We ran r²SCAN+rVV10 with HSE06 band edges on SnSe(100) (Pnma) contacted by Ti5Si3(10-10) (remark: this method failed a lab check: a barrier's change between two metals on one substrate) and found that its electron injection barrier is -0.166 eV and its hole injection barrier is 1.15 eV.